Relaxed structures from a DFT study of SiCl4 adsorbed on Si-terminated MnP-type RhSi(011) (axes b < a < c) precovered with 3.8 CH2CHCH2 per nm²

They can include metastable forms and reference structures, such as a clean host or a free molecule. Learned potentials proposed many of the starting structures, and made any amorphous part.

A slab (C18Cl4H30Rh48Si49), relaxed in rev-vdW-DF2 with the first 48 atoms held:
149
Lattice="13.2151 0 0 -5.5688 11.9845 0 0 0 27.5" pbc="T T F"
Si 12.645 1.027 6
Si 5.431 1.414 6
Si 7.949 4.023 6
Si 0.735 4.41 6
Si 3.253 7.019 6
Si 9.255 7.406 6
Si -1.443 10.016 6
Si 4.559 10.403 6
Rh 10.353 0.718 6.726
Rh 1.421 2.201 6.726
Rh 5.657 3.714 6.726
Rh 9.94 5.197 6.726
Rh 0.961 6.71 6.726
Rh 5.244 8.194 6.726
Rh -3.735 9.707 6.726
Rh 0.548 11.19 6.726
Rh 3.475 0.243 6.992
Rh 7.711 1.756 6.992
Rh -1.221 3.239 6.992
Rh 3.015 4.752 6.992
Rh 7.298 6.235 6.992
Rh -1.681 7.748 6.992
Rh 2.602 9.231 6.992
Rh 6.838 10.744 6.992
Si 3.701 2.543 7.718
Si 9.702 2.93 7.718
Si -0.995 5.539 7.718
Si 5.006 5.926 7.718
Si 7.524 8.535 7.718
Si 0.31 8.922 7.718
Si 2.828 11.531 7.718
Si -4.386 11.918 7.718
Si 0.161 2.173 8.795
Si 6.162 2.559 8.795
Si 8.68 5.169 8.795
Si 1.466 5.556 8.795
Si 3.984 8.165 8.795
Si -3.23 8.552 8.795
Si -0.712 11.161 8.795
Si 5.289 11.548 8.795
Rh 6.848 0.35 9.521
Rh 11.084 1.863 9.521
Rh 2.152 3.346 9.521
Rh 6.388 4.859 9.521
Rh -2.544 6.343 9.521
Rh 1.692 7.856 9.521
Rh 5.975 9.339 9.521
Rh -3.004 10.852 9.521
Rh 4.22 1.383 9.746
Rh 8.44 2.928 9.732
Rh -0.462 4.386 9.707
Rh 3.741 5.93 9.705
Rh 8.074 7.406 9.741
Rh 3.38 10.406 9.748
Rh 7.565 11.925 9.695
Rh -0.945 8.942 9.781
Si 8.235 9.719 10.446
Si 9.135 0.709 10.545
Si 1.938 1.072 10.494
Si 4.413 3.722 10.455
Si 10.469 4.062 10.469
Si -0.289 6.724 10.467
Si 5.751 7.081 10.471
Si 1.109 10.063 10.477
Si 5.669 0.409 11.636
Si 11.613 0.782 11.682
Si 0.951 3.384 11.688
Si 6.931 3.777 11.709
Si 9.468 6.365 11.694
Si 2.252 6.798 11.694
Si 4.742 9.393 11.714
Si -2.503 9.761 11.687
Rh 7.111 6.13 12.149
Rh 6.817 10.525 12.127
Rh 7.706 1.562 12.236
Rh -1.388 3.13 12.196
Rh 3.019 4.578 12.171
Rh 2.405 9.15 12.238
Rh -1.71 7.539 12.318
Rh 3.356 0.106 12.379
Rh 0.683 1.108 12.427
Rh 4.967 2.575 12.388
Rh 9.19 4.114 12.419
Rh 0.298 5.557 12.353
Rh 8.772 8.509 12.439
Rh -0.272 10.107 12.43
Rh 4.502 7.111 12.452
Rh 4.133 11.542 12.617
Si 2.649 2.367 13.25
Si -1.967 5.232 13.228
Si 0.559 7.902 13.212
Si 6.498 8.278 13.222
Si -4.272 10.897 13.224
Si 9.896 1.996 13.269
Si 5.219 4.894 13.271
Si 1.83 11.307 13.253
C 4.215 0.079 14.414
C -0.442 10.932 14.49
H 4.72 1.036 14.608
C -1.534 7.369 14.582
H 6.132 11.961 14.573
C 8.543 8.819 14.724
C 10.631 0.069 14.796
H 4.761 9.921 14.81
H -0.913 10.001 14.837
C -2.146 6.029 14.95
H 9.258 8.005 14.871
H -2.128 8.241 14.876
C 4.302 10.903 14.903
C -0.062 7.531 14.968
C 7.122 8.471 15.042
C -4.185 10.195 15.027
C 0.964 11.183 14.965
H -2.259 11.962 15.018
C 10.129 1.443 15.092
C 2.43 2.708 15.144
H 6.69 2.828 15.223
H 2.136 3.772 15.177
C 5.574 4.729 15.174
H 9.99 6.1 15.155
C 6.774 3.901 15.444
H 0.368 6.595 15.358
H -3.148 10.197 15.395
H 3.347 10.937 15.424
H 7.037 7.497 15.548
H 1.366 10.289 15.47
H 6.631 0.074 15.629
H 9.152 1.425 15.601
H 10.843 2.063 15.647
H 3.43 2.628 15.603
H 4.665 4.297 15.625
H 5.7 5.749 15.568
Cl 3.348 7.543 15.557
H 6.602 9.243 15.628
H 0.099 8.325 15.716
H -4.827 10.75 15.729
H -1.653 5.529 15.8
C 1.449 1.86 15.867
C 7.956 4.383 15.855
H -0.177 3.224 15.964
H 8.823 3.741 16.014
H 1.782 0.853 16.142
H 8.082 5.447 16.075
C 0.208 2.229 16.208
H -0.456 1.55 16.746
Si 3.16 7.166 17.554
Cl 2.203 5.386 17.824
Cl 5.008 7.088 18.413
Cl 2.072 8.664 18.415

A slab (C18Cl4H30Rh48Si49), relaxed in rev-vdW-DF2 with the first 48 atoms held:
149
Lattice="13.2151 0 0 -5.5688 11.9845 0 0 0 27.5" pbc="T T F"
Si 12.645 1.027 6
Si 5.431 1.414 6
Si 7.949 4.023 6
Si 0.735 4.41 6
Si 3.253 7.019 6
Si 9.255 7.406 6
Si -1.443 10.016 6
Si 4.559 10.403 6
Rh 10.353 0.718 6.726
Rh 1.421 2.201 6.726
Rh 5.657 3.714 6.726
Rh 9.94 5.197 6.726
Rh 0.961 6.71 6.726
Rh 5.244 8.194 6.726
Rh -3.735 9.707 6.726
Rh 0.548 11.19 6.726
Rh 3.475 0.243 6.992
Rh 7.711 1.756 6.992
Rh -1.221 3.239 6.992
Rh 3.015 4.752 6.992
Rh 7.298 6.235 6.992
Rh -1.681 7.748 6.992
Rh 2.602 9.231 6.992
Rh 6.838 10.744 6.992
Si 3.701 2.543 7.718
Si 9.702 2.93 7.718
Si -0.995 5.539 7.718
Si 5.006 5.926 7.718
Si 7.524 8.535 7.718
Si 0.31 8.922 7.718
Si 2.828 11.531 7.718
Si -4.386 11.918 7.718
Si 0.161 2.173 8.795
Si 6.162 2.559 8.795
Si 8.68 5.169 8.795
Si 1.466 5.556 8.795
Si 3.984 8.165 8.795
Si -3.23 8.552 8.795
Si -0.712 11.161 8.795
Si 5.289 11.548 8.795
Rh 6.848 0.35 9.521
Rh 11.084 1.863 9.521
Rh 2.152 3.346 9.521
Rh 6.388 4.859 9.521
Rh -2.544 6.343 9.521
Rh 1.692 7.856 9.521
Rh 5.975 9.339 9.521
Rh -3.004 10.852 9.521
Rh 4.22 1.383 9.746
Rh 8.44 2.928 9.732
Rh -0.462 4.386 9.707
Rh 3.741 5.93 9.705
Rh 8.074 7.406 9.742
Rh 3.38 10.406 9.748
Rh 7.565 11.925 9.695
Rh -0.945 8.942 9.781
Si 8.235 9.719 10.446
Si 9.134 0.709 10.545
Si 1.939 1.072 10.494
Si 4.413 3.722 10.455
Si 10.469 4.062 10.469
Si -0.289 6.725 10.467
Si 5.751 7.081 10.471
Si 1.109 10.063 10.477
Si 5.67 0.41 11.637
Si 11.613 0.782 11.681
Si 0.952 3.385 11.688
Si 6.931 3.777 11.709
Si 9.469 6.365 11.694
Si 2.252 6.799 11.694
Si 4.742 9.393 11.714
Si -2.503 9.762 11.688
Rh 7.111 6.13 12.149
Rh 6.817 10.525 12.127
Rh 7.707 1.562 12.237
Rh -1.387 3.131 12.195
Rh 3.02 4.579 12.171
Rh 2.406 9.15 12.238
Rh -1.71 7.539 12.318
Rh 3.357 0.107 12.38
Rh 0.684 1.108 12.427
Rh 4.967 2.576 12.389
Rh 9.19 4.114 12.419
Rh 0.298 5.557 12.353
Rh 8.772 8.51 12.439
Rh -0.272 10.108 12.43
Rh 4.503 7.111 12.452
Rh 4.133 11.543 12.617
Si -1.967 5.233 13.228
Si 0.559 7.902 13.212
Si 6.499 8.279 13.222
Si -4.271 10.898 13.223
Si 9.898 1.997 13.269
Si 2.648 2.368 13.251
Si 5.22 4.893 13.272
Si 1.831 11.307 13.254
C 4.216 0.08 14.415
C -0.442 10.933 14.491
H 4.722 1.036 14.607
C -1.534 7.369 14.582
H 6.137 11.958 14.571
C 8.543 8.82 14.724
C 10.637 0.071 14.796
H 4.758 9.925 14.813
H -0.913 10.002 14.838
C -2.146 6.03 14.949
H 9.259 8.007 14.872
H -2.127 8.242 14.877
C 4.303 10.909 14.905
C -0.062 7.531 14.968
C 7.122 8.471 15.042
C -4.187 10.197 15.027
C 0.964 11.183 14.965
H -2.257 11.965 15.021
C 10.142 1.448 15.092
C 2.434 2.711 15.146
H 6.702 2.83 15.215
H 2.16 3.78 15.183
C 5.576 4.726 15.174
H 9.989 6.101 15.153
C 6.781 3.902 15.443
H 0.367 6.595 15.358
H -3.151 10.201 15.398
H 3.348 10.948 15.427
H 7.038 7.496 15.546
H 1.367 10.289 15.47
H 6.631 0.074 15.63
H 9.17 1.434 15.609
H 10.864 2.067 15.637
H 3.434 2.611 15.602
H 4.671 4.289 15.625
H 5.699 5.745 15.571
Cl 3.353 7.545 15.552
H 6.602 9.242 15.628
H 0.1 8.325 15.717
H -4.831 10.752 15.728
H -1.654 5.529 15.8
C 1.44 1.88 15.87
C 7.959 4.388 15.861
H -0.14 3.292 16.029
H 8.828 3.748 16.018
H 1.745 0.857 16.117
H 8.08 5.45 16.087
C 0.219 2.281 16.245
H -0.454 1.613 16.785
Si 3.177 7.177 17.552
Cl 2.231 5.394 17.836
Cl 5.03 7.113 18.402
Cl 2.086 8.675 18.411

A slab (C18Cl4H30Rh48Si49), relaxed in rev-vdW-DF2 with the first 48 atoms held:
149
Lattice="13.2151 0 0 -5.5688 11.9845 0 0 0 27.5" pbc="T T F"
Si 12.645 1.027 6
Si 5.431 1.414 6
Si 7.949 4.023 6
Si 0.735 4.41 6
Si 3.253 7.019 6
Si 9.255 7.406 6
Si -1.443 10.016 6
Si 4.559 10.403 6
Rh 10.353 0.718 6.726
Rh 1.421 2.201 6.726
Rh 5.657 3.714 6.726
Rh 9.94 5.197 6.726
Rh 0.961 6.71 6.726
Rh 5.244 8.194 6.726
Rh -3.735 9.707 6.726
Rh 0.548 11.19 6.726
Rh 3.475 0.243 6.992
Rh 7.711 1.756 6.992
Rh -1.221 3.239 6.992
Rh 3.015 4.752 6.992
Rh 7.298 6.235 6.992
Rh -1.681 7.748 6.992
Rh 2.602 9.231 6.992
Rh 6.838 10.744 6.992
Si 3.701 2.543 7.718
Si 9.702 2.93 7.718
Si -0.995 5.539 7.718
Si 5.006 5.926 7.718
Si 7.524 8.535 7.718
Si 0.31 8.922 7.718
Si 2.828 11.531 7.718
Si -4.386 11.918 7.718
Si 0.161 2.173 8.795
Si 6.162 2.559 8.795
Si 8.68 5.169 8.795
Si 1.466 5.556 8.795
Si 3.984 8.165 8.795
Si -3.23 8.552 8.795
Si -0.712 11.161 8.795
Si 5.289 11.548 8.795
Rh 6.848 0.35 9.521
Rh 11.084 1.863 9.521
Rh 2.152 3.346 9.521
Rh 6.388 4.859 9.521
Rh -2.544 6.343 9.521
Rh 1.692 7.856 9.521
Rh 5.975 9.339 9.521
Rh -3.004 10.852 9.521
Rh 4.237 1.402 9.72
Rh 8.452 2.969 9.742
Rh 3.754 5.937 9.746
Rh 8.068 7.39 9.697
Rh -0.951 8.925 9.73
Rh 3.379 10.404 9.742
Rh 7.564 11.925 9.716
Rh -0.453 4.417 9.773
Si 5.784 7.065 10.434
Si 9.091 0.755 10.456
Si 1.947 1.079 10.477
Si 4.466 3.67 10.543
Si -0.276 6.707 10.535
Si 8.256 9.713 10.454
Si 1.059 10.081 10.466
Si 10.456 4.078 10.551
Si 5.641 0.471 11.712
Si 11.635 0.812 11.692
Si 0.909 3.406 11.705
Si 6.917 3.773 11.699
Si 9.484 6.365 11.667
Si 2.187 6.745 11.657
Si 4.775 9.354 11.671
Si -2.444 9.812 11.726
Rh 7.097 6.152 12.142
Rh 3.303 0.186 12.203
Rh 7.724 1.542 12.21
Rh 3.009 4.514 12.162
Rh -1.667 7.58 12.234
Rh 2.408 9.126 12.155
Rh 6.842 10.544 12.172
Rh -1.427 3.163 12.286
Rh 0.665 1.124 12.426
Rh 4.431 7.103 12.398
Rh 8.841 8.564 12.381
Rh -0.188 10.168 12.445
Rh 4.13 11.493 12.388
Rh 9.119 4.114 12.605
Rh 0.301 5.547 12.618
Rh 5.022 2.628 12.72
Si 6.582 8.294 13.168
Si 1.862 11.279 13.22
Si 9.914 1.904 13.257
Si 2.65 2.294 13.282
Si 5.181 5.005 13.263
Si -1.99 5.369 13.31
Si 0.5 8.02 13.261
Si -4.198 10.901 13.272
H 8.405 6.091 14.448
H 2.32 5.875 14.474
H 5.155 0.495 14.647
C 4.079 11.67 14.629
H 7.249 3.935 14.698
C 8.994 5.199 14.694
C 1.267 6.029 14.727
C 4.788 7.258 14.678
H 4.771 10.829 14.746
C 5.437 1.541 14.788
H 0.873 3.907 14.788
C 8.332 3.989 14.823
C 0.463 4.91 14.877
H 3.786 7.665 14.86
C 10.209 1.027 14.961
H 6.493 1.741 14.967
C 4.988 5.809 15.032
C 5.92 8.19 14.97
C 2.648 11.367 14.996
H 11.305 0.985 15.069
C 4.5 2.496 15.12
C 10.426 5.417 15.067
C 0.848 7.426 15.059
C 3.021 2.28 15.176
C -4.114 10.791 15.203
H 5.597 9.18 15.324
H 8.794 3.175 15.38
H -0.463 4.995 15.442
H 4.87 3.448 15.5
H 4.095 5.388 15.523
H 8.276 10.135 15.527
H 2.548 10.375 15.467
H -1.942 10.958 15.535
H -4.346 11.816 15.547
H 7.764 0.145 15.649
H 2.754 1.307 15.613
H -2.623 6.368 15.594
H -0.089 7.451 15.637
H 1.625 8.004 15.582
H 2.521 3.079 15.738
H 10.795 4.576 15.678
H 5.864 5.652 15.683
H 6.665 7.78 15.671
C -2.811 10.321 15.742
H 9.764 1.496 15.855
C -2.622 9.178 16.413
H -3.455 8.507 16.639
H -1.634 8.884 16.77
Cl -0.313 2.134 17.066
Cl 1.858 4.31 18.344
Si 0.958 2.5 18.618
Cl 2.361 1.031 18.696
Cl -0.101 2.534 20.356

A slab (C18Cl4H30Rh48Si49), relaxed in rev-vdW-DF2 with the first 48 atoms held:
149
Lattice="13.2151 0 0 -5.5688 11.9845 0 0 0 27.5" pbc="T T F"
Si 12.645 1.027 6
Si 5.431 1.414 6
Si 7.949 4.023 6
Si 0.735 4.41 6
Si 3.253 7.019 6
Si 9.255 7.406 6
Si -1.443 10.016 6
Si 4.559 10.403 6
Rh 10.353 0.718 6.726
Rh 1.421 2.201 6.726
Rh 5.657 3.714 6.726
Rh 9.94 5.197 6.726
Rh 0.961 6.71 6.726
Rh 5.244 8.194 6.726
Rh -3.735 9.707 6.726
Rh 0.548 11.19 6.726
Rh 3.475 0.243 6.992
Rh 7.711 1.756 6.992
Rh -1.221 3.239 6.992
Rh 3.015 4.752 6.992
Rh 7.298 6.235 6.992
Rh -1.681 7.748 6.992
Rh 2.602 9.231 6.992
Rh 6.838 10.744 6.992
Si 3.701 2.543 7.718
Si 9.702 2.93 7.718
Si -0.995 5.539 7.718
Si 5.006 5.926 7.718
Si 7.524 8.535 7.718
Si 0.31 8.922 7.718
Si 2.828 11.531 7.718
Si -4.386 11.918 7.718
Si 0.161 2.173 8.795
Si 6.162 2.559 8.795
Si 8.68 5.169 8.795
Si 1.466 5.556 8.795
Si 3.984 8.165 8.795
Si -3.23 8.552 8.795
Si -0.712 11.161 8.795
Si 5.289 11.548 8.795
Rh 6.848 0.35 9.521
Rh 11.084 1.863 9.521
Rh 2.152 3.346 9.521
Rh 6.388 4.859 9.521
Rh -2.544 6.343 9.521
Rh 1.692 7.856 9.521
Rh 5.975 9.339 9.521
Rh -3.004 10.852 9.521
Rh 8.443 2.924 9.728
Rh -0.445 4.412 9.739
Rh 3.739 5.932 9.71
Rh 8.054 7.404 9.748
Rh -0.938 8.957 9.732
Rh 7.569 11.915 9.726
Rh 4.222 1.381 9.754
Rh 3.372 10.412 9.759
Si -0.275 6.729 10.441
Si 9.129 0.717 10.531
Si 1.946 1.069 10.491
Si 4.415 3.72 10.457
Si 10.451 4.08 10.46
Si 5.717 7.067 10.509
Si 8.263 9.693 10.503
Si 1.085 10.073 10.481
Si 5.658 0.399 11.643
Si -2.519 9.762 11.646
Si 11.627 0.781 11.68
Si 0.961 3.383 11.683
Si 6.946 3.758 11.695
Si 9.433 6.388 11.684
Si 2.254 6.8 11.701
Si 4.674 9.405 11.656
Rh -1.386 3.15 12.146
Rh -1.714 7.511 12.122
Rh 7.71 1.553 12.233
Rh 3.014 4.573 12.171
Rh 7.095 6.104 12.202
Rh 2.363 9.141 12.232
Rh 6.829 10.524 12.202
Rh 3.355 0.107 12.406
Rh 0.681 1.115 12.426
Rh 4.97 2.576 12.404
Rh 9.197 4.13 12.44
Rh 0.285 5.534 12.42
Rh -0.306 10.088 12.448
Rh 4.474 7.12 12.634
Rh 8.826 8.535 12.581
Rh 4.121 11.549 12.599
Si 6.527 8.274 12.91
Si 9.936 2.003 13.238
Si -1.998 5.304 13.215
Si 0.446 7.905 13.212
Si 1.817 11.298 13.244
Si 2.656 2.377 13.271
Si 5.242 4.844 13.271
Si -4.22 10.956 13.291
C 4.28 0.018 14.418
H 4.837 0.957 14.549
C -0.414 10.835 14.515
H -2.605 8.701 14.637
C 0.093 5.864 14.742
H 6.147 11.088 14.677
H 9.086 6.753 14.796
C -3.675 8.874 14.802
C 5.062 11.012 14.772
H 0.857 5.091 14.885
H 2.985 5.827 14.855
C 8.711 7.773 14.892
H 3.393 8.252 14.939
H -0.902 9.938 14.926
H 4.646 10.02 14.927
C 10.417 1.531 15.044
C -1.316 5.441 15.025
C 4.008 6.19 14.985
C 0.492 7.268 15.042
C 4.228 7.55 14.973
C 1.005 11.078 14.974
C 9.89 0.149 15.071
H 11.514 1.573 15.109
C -4.108 10.277 15.107
H -2.164 11.972 15.072
C 2.479 2.632 15.185
C 5.067 5.162 15.168
H 7.719 7.875 15.34
H 8.857 0.025 15.404
H 2.489 3.715 15.389
H 5.173 7.938 15.363
H 1.442 10.168 15.419
H -1.361 4.434 15.47
H 1.503 7.356 15.463
H 8.097 10.29 15.549
H 1.138 0.931 15.621
H 3.419 2.231 15.61
H 5.995 5.574 15.59
H -1.869 6.16 15.65
Cl 7.149 2.642 15.724
H 4.73 4.291 15.742
H -0.223 7.802 15.69
H 1.092 11.912 15.689
C 1.299 1.995 15.835
H 9.971 2.195 15.794
H -3.42 10.788 15.795
C 0.438 2.618 16.648
H 0.557 3.675 16.904
H -0.405 2.093 17.1
Cl 8.69 4.993 17.475
Si 7.579 3.285 17.608
Cl 8.66 1.856 18.585
Cl 5.863 3.661 18.643

A slab (C18Cl4H30Rh48Si49), relaxed in rev-vdW-DF2 with the first 48 atoms held:
149
Lattice="13.2151 0 0 -5.5688 11.9845 0 0 0 27.5" pbc="T T F"
Si 12.645 1.027 6
Si 5.431 1.414 6
Si 7.949 4.023 6
Si 0.735 4.41 6
Si 3.253 7.019 6
Si 9.255 7.406 6
Si -1.443 10.016 6
Si 4.559 10.403 6
Rh 10.353 0.718 6.726
Rh 1.421 2.201 6.726
Rh 5.657 3.714 6.726
Rh 9.94 5.197 6.726
Rh 0.961 6.71 6.726
Rh 5.244 8.194 6.726
Rh -3.735 9.707 6.726
Rh 0.548 11.19 6.726
Rh 3.475 0.243 6.992
Rh 7.711 1.756 6.992
Rh -1.221 3.239 6.992
Rh 3.015 4.752 6.992
Rh 7.298 6.235 6.992
Rh -1.681 7.748 6.992
Rh 2.602 9.231 6.992
Rh 6.838 10.744 6.992
Si 3.701 2.543 7.718
Si 9.702 2.93 7.718
Si -0.995 5.539 7.718
Si 5.006 5.926 7.718
Si 7.524 8.535 7.718
Si 0.31 8.922 7.718
Si 2.828 11.531 7.718
Si -4.386 11.918 7.718
Si 0.161 2.173 8.795
Si 6.162 2.559 8.795
Si 8.68 5.169 8.795
Si 1.466 5.556 8.795
Si 3.984 8.165 8.795
Si -3.23 8.552 8.795
Si -0.712 11.161 8.795
Si 5.289 11.548 8.795
Rh 6.848 0.35 9.521
Rh 11.084 1.863 9.521
Rh 2.152 3.346 9.521
Rh 6.388 4.859 9.521
Rh -2.544 6.343 9.521
Rh 1.692 7.856 9.521
Rh 5.975 9.339 9.521
Rh -3.004 10.852 9.521
Rh 4.237 1.395 9.723
Rh 8.447 2.931 9.716
Rh -0.441 4.412 9.749
Rh 3.747 5.938 9.727
Rh -0.938 8.962 9.745
Rh 7.565 11.93 9.697
Rh 8.067 7.409 9.757
Rh 3.371 10.404 9.767
Si 8.242 9.726 10.429
Si 9.14 0.705 10.511
Si 1.951 1.077 10.466
Si 4.412 3.721 10.475
Si 10.465 4.071 10.462
Si -0.285 6.738 10.454
Si 5.72 7.094 10.537
Si 1.077 10.064 10.553
Si 5.65 0.388 11.684
Si 11.61 0.769 11.664
Si 0.973 3.369 11.703
Si 6.955 3.769 11.674
Si 9.465 6.371 11.692
Si 2.278 6.813 11.705
Si 4.735 9.353 11.71
Si -2.426 9.787 11.704
Rh 6.825 10.502 12.123
Rh 3.283 0.159 12.217
Rh 7.743 1.58 12.184
Rh -1.395 3.131 12.17
Rh 3.025 4.563 12.199
Rh 7.11 6.128 12.176
Rh -1.691 7.527 12.169
Rh 2.401 9.15 12.304
Rh 0.657 1.12 12.393
Rh 4.992 2.57 12.415
Rh 9.203 4.131 12.435
Rh 0.296 5.515 12.41
Rh 8.842 8.536 12.406
Rh -0.214 10.111 12.606
Rh 4.15 11.521 12.597
Rh 4.506 7.124 12.665
Si -1.982 5.286 13.209
Si 0.489 7.875 13.229
Si 6.6 8.284 13.238
Si -4.254 10.932 13.187
Si 9.906 2 13.257
Si 2.701 2.31 13.281
Si 5.281 4.847 13.272
Si 1.855 11.415 13.279
H 11.775 0.015 14.47
C 10.712 0.066 14.733
C 0.119 5.766 14.702
C 8.748 8.873 14.704
H 5.01 9.92 14.707
H -1.66 11.446 14.718
H 2.964 5.639 14.81
C -1.117 10.502 14.799
C 4.46 10.849 14.834
H 0.871 4.986 14.868
H 3.245 8.098 14.926
H -3.585 8.245 14.883
H -1.7 9.591 14.933
H 6.133 0.654 15.017
C -1.296 5.364 15.006
C 3.96 6.063 14.976
C 0.516 7.166 15.033
C 4.111 7.436 14.979
C 7.411 8.268 15.011
C -4.318 10.328 15.016
C 10.195 1.42 15.072
C 0.229 10.505 15.075
C 1.117 11.686 15.052
C 2.545 2.402 15.212
C 5.078 5.098 15.174
H 7.491 7.205 15.284
H -1.353 4.349 15.431
H 5.012 7.861 15.418
H 0.703 9.568 15.376
H 3.522 10.782 15.383
H 0.913 0.948 15.474
H 1.513 7.239 15.489
H 7.998 10.739 15.501
H 9.237 1.397 15.612
H 3.368 1.741 15.552
H 10.927 2.04 15.608
H 2.787 3.418 15.563
H 5.962 5.562 15.627
H -3.44 10.581 15.623
H 4.796 4.189 15.719
H -1.819 6.084 15.655
H -0.218 7.669 15.684
C 1.247 1.946 15.778
Cl 8.594 4.52 15.759
H 6.875 8.824 15.799
H 1.837 11.705 15.881
C 0.475 2.651 16.615
H -0.463 2.249 16.999
H 0.764 3.648 16.96
Si 8.879 4.966 17.728
Cl 9.527 6.896 17.9
Cl 10.278 3.713 18.521
Cl 7.12 4.761 18.739

A slab (C18Cl4H30Rh48Si49), relaxed in rev-vdW-DF2 with the first 48 atoms held:
149
Lattice="13.2151 0 0 -5.5688 11.9845 0 0 0 27.5" pbc="T T F"
Si 12.645 1.027 6
Si 5.431 1.414 6
Si 7.949 4.023 6
Si 0.735 4.41 6
Si 3.253 7.019 6
Si 9.255 7.406 6
Si -1.443 10.016 6
Si 4.559 10.403 6
Rh 10.353 0.718 6.726
Rh 1.421 2.201 6.726
Rh 5.657 3.714 6.726
Rh 9.94 5.197 6.726
Rh 0.961 6.71 6.726
Rh 5.244 8.194 6.726
Rh -3.735 9.707 6.726
Rh 0.548 11.19 6.726
Rh 3.475 0.243 6.992
Rh 7.711 1.756 6.992
Rh -1.221 3.239 6.992
Rh 3.015 4.752 6.992
Rh 7.298 6.235 6.992
Rh -1.681 7.748 6.992
Rh 2.602 9.231 6.992
Rh 6.838 10.744 6.992
Si 3.701 2.543 7.718
Si 9.702 2.93 7.718
Si -0.995 5.539 7.718
Si 5.006 5.926 7.718
Si 7.524 8.535 7.718
Si 0.31 8.922 7.718
Si 2.828 11.531 7.718
Si -4.386 11.918 7.718
Si 0.161 2.173 8.795
Si 6.162 2.559 8.795
Si 8.68 5.169 8.795
Si 1.466 5.556 8.795
Si 3.984 8.165 8.795
Si -3.23 8.552 8.795
Si -0.712 11.161 8.795
Si 5.289 11.548 8.795
Rh 6.848 0.35 9.521
Rh 11.084 1.863 9.521
Rh 2.152 3.346 9.521
Rh 6.388 4.859 9.521
Rh -2.544 6.343 9.521
Rh 1.692 7.856 9.521
Rh 5.975 9.339 9.521
Rh -3.004 10.852 9.521
Rh 8.444 2.925 9.728
Rh -0.443 4.412 9.742
Rh 3.745 5.937 9.718
Rh -0.936 8.956 9.737
Rh 7.565 11.929 9.71
Rh 4.223 1.386 9.757
Rh 8.058 7.403 9.752
Rh 3.385 10.413 9.765
Si -0.276 6.728 10.446
Si 8.221 9.727 10.435
Si 9.133 0.716 10.528
Si 1.946 1.073 10.495
Si 4.413 3.725 10.466
Si 10.461 4.068 10.461
Si 5.715 7.093 10.538
Si 1.1 10.069 10.481
Si 5.662 0.4 11.645
Si 11.634 0.77 11.685
Si 0.965 3.37 11.688
Si 6.952 3.747 11.695
Si 9.432 6.338 11.677
Si 2.26 6.796 11.701
Si 4.734 9.354 11.714
Si -2.495 9.761 11.652
Rh -1.725 7.508 12.123
Rh 7.715 1.541 12.231
Rh -1.38 3.136 12.153
Rh 3.014 4.569 12.178
Rh 7.091 6.101 12.175
Rh 2.379 9.133 12.237
Rh 6.824 10.506 12.166
Rh 3.364 0.097 12.399
Rh 0.694 1.099 12.431
Rh 4.974 2.576 12.409
Rh 9.202 4.104 12.44
Rh 0.278 5.524 12.42
Rh 8.808 8.494 12.384
Rh -0.291 10.084 12.445
Rh 4.126 11.525 12.586
Rh 4.489 7.127 12.656
Si 9.938 1.98 13.238
Si -2.005 5.29 13.211
Si 0.445 7.893 13.202
Si 6.586 8.25 13.238
Si -4.231 10.876 13.222
Si 1.822 11.291 13.243
Si 2.659 2.362 13.273
Si 5.256 4.85 13.278
C 4.266 0.006 14.424
C -0.418 10.833 14.51
H 4.808 0.949 14.58
H 2.904 5.742 14.75
C 0.058 5.861 14.744
C 8.76 8.718 14.654
C 5.066 10.993 14.747
H 6.151 11.078 14.654
H -3.679 7.954 14.794
H 0.817 5.088 14.907
C 3.905 6.145 14.926
C 4.075 7.516 14.943
H 3.215 8.185 14.881
H -0.902 9.917 14.885
H 4.657 9.997 14.899
C 10.403 1.509 15.048
C -1.356 5.445 15.023
C 0.456 7.266 15.036
C 7.359 8.304 15.011
C -4.055 10.117 14.994
C 1 11.074 14.973
C 9.887 0.123 15.061
H 11.498 1.561 15.127
H -2.194 11.937 15.056
C 2.481 2.61 15.188
C 4.993 5.153 15.164
H -3.012 10.175 15.335
H 2.387 3.691 15.383
H 7.329 7.278 15.41
H 4.976 7.929 15.395
H 1.433 10.164 15.422
H 3.287 11.971 15.396
H -1.414 4.446 15.485
H 1.454 7.35 15.486
H 3.457 2.302 15.606
H 5.879 5.601 15.635
H -1.912 6.177 15.63
H 1.359 0.782 15.7
H 4.661 4.272 15.724
H -0.274 7.81 15.658
H 6.882 8.998 15.724
H -4.709 10.589 15.746
H 1.087 11.909 15.686
H 9.938 2.164 15.794
Cl 7.11 2.643 15.795
C 1.375 1.867 15.851
C 0.42 2.417 16.611
H 0.396 3.493 16.807
H -0.358 1.813 17.079
Cl 8.724 5.19 17.152
Si 7.649 3.503 17.559
Cl 8.812 2.209 18.626
Cl 5.998 3.988 18.651
